Compound; Symmetry; Case; Functional; Result
GaNi₂Ta; P4/mmm; -; r²SCAN; "resistivity times mean free path, ρλ (in the basal plane) 6.105 10⁻¹⁶ Ω m²; resistivity times mean free path, ρλ (along c) 11.88 10⁻¹⁶ Ω m²"
CoCuAl; I4mm; -; BEEF-vdW; "resistivity times mean free path, ρλ (in the basal plane) 12.15 10⁻¹⁶ Ω m²; resistivity times mean free path, ρλ (along c) 10.77 10⁻¹⁶ Ω m²"
L10 PdPt; -; -; TPSS; "resistivity times mean free path, ρλ (in the basal plane) 4.162 10⁻¹⁶ Ω m²; resistivity times mean free path, ρλ (along c) 4.460 10⁻¹⁶ Ω m²"
MgPd₂Zn₃; P6/mmm; -; GGA-PBEsol; "resistivity times mean free path, ρλ (in the basal plane) 14.06 10⁻¹⁶ Ω m²; resistivity times mean free path, ρλ (along c) 7.710 10⁻¹⁶ Ω m²; Poisson's ratio (Hill average) 0.335; longitudinal speed of sound in a polycrystal 4.728 km/s; transverse speed of sound in a polycrystal 2.355 km/s; elastic Debye temperature 313.8 K"
MoP; P-6m2; -; GGA-PBEsol; "resistivity times mean free path, ρλ (in the basal plane) 12.39 10⁻¹⁶ Ω m²; resistivity times mean free path, ρλ (along c) 9.027 10⁻¹⁶ Ω m²"
LaNiSi2; R3m; on the lattice of SrNiSi2; r²SCAN; "resistivity times mean free path, ρλ (in the basal plane) 16.90 10⁻¹⁶ Ω m²; resistivity times mean free path, ρλ (along c) 22.20 10⁻¹⁶ Ω m²"
HfO₃Y₂; I4/mmm; -; GGA-PBEsol; "resistivity times mean free path, ρλ (in the basal plane) 6.622 10⁻¹⁶ Ω m²; resistivity times mean free path, ρλ (along c) 10.81 10⁻¹⁶ Ω m²; Poisson's ratio (Hill average) 0.362"
Al₃LuPt₂; P6/mmm; -; GGA-PBEsol; "resistivity times mean free path, ρλ (in the basal plane) 13.55 10⁻¹⁶ Ω m²; resistivity times mean free path, ρλ (along c) 13.59 10⁻¹⁶ Ω m²; Poisson's ratio (Hill average) 0.277; longitudinal speed of sound in a polycrystal 4.811 km/s; transverse speed of sound in a polycrystal 2.672 km/s; elastic Debye temperature 345.6 K"
LuPSeZr; R3m; -; r²SCAN; "resistivity times mean free path, ρλ (in the basal plane) 36.76 10⁻¹⁶ Ω m²; resistivity times mean free path, ρλ (along c) 86.43 10⁻¹⁶ Ω m²"
MoTa₂; P3̄m1; -; GGA-PBEsol; "resistivity times mean free path, ρλ (in the basal plane) 5.968 10⁻¹⁶ Ω m²; resistivity times mean free path, ρλ (along c) 6.649 10⁻¹⁶ Ω m²; Poisson's ratio (Hill average) 0.387; longitudinal speed of sound in a polycrystal 4.493 km/s; transverse speed of sound in a polycrystal 1.933 km/s; elastic Debye temperature 254.1 K"
Ag2Cu; I4/mmm; -; GGA-PBEsol; "resistivity times mean free path, ρλ (in the basal plane) 8.231 10⁻¹⁶ Ω m²; resistivity times mean free path, ρλ (along c) 8.561 10⁻¹⁶ Ω m²"
CaLa₂PtSr; P4/mmm; -; GGA-PBEsol; "resistivity times mean free path, ρλ (in the basal plane) 20.98 10⁻¹⁶ Ω m²; resistivity times mean free path, ρλ (along c) 22.32 10⁻¹⁶ Ω m²; Poisson's ratio (Hill average) 0.312; longitudinal speed of sound in a polycrystal 3.373 km/s; transverse speed of sound in a polycrystal 1.764 km/s; elastic Debye temperature 175.4 K"
HfPdRhZn; I4̄m2; -; r²SCAN; "resistivity times mean free path, ρλ (in the basal plane) 43.29 10⁻¹⁶ Ω m²; resistivity times mean free path, ρλ (along c) 6.042 10⁻¹⁶ Ω m²"
SiTi₃; I4/mmm; -; GGA-PBEsol; "resistivity times mean free path, ρλ (in the basal plane) 11.25 10⁻¹⁶ Ω m²; resistivity times mean free path, ρλ (along c) 14.49 10⁻¹⁶ Ω m²"
Cu₂PtTi; I4/mmm; -; r²SCAN; "resistivity times mean free path, ρλ (in the basal plane) 7.841 10⁻¹⁶ Ω m²; resistivity times mean free path, ρλ (along c) 26.87 10⁻¹⁶ Ω m²"
Ru4RhAg; P-6m2; -; GGA-PBEsol; "resistivity times mean free path, ρλ (in the basal plane) 5.149 10⁻¹⁶ Ω m²; resistivity times mean free path, ρλ (along c) 12.38 10⁻¹⁶ Ω m²; Poisson's ratio (Hill average) 0.307; longitudinal speed of sound in a polycrystal 5.893 km/s; transverse speed of sound in a polycrystal 3.110 km/s; elastic Debye temperature 430.3 K"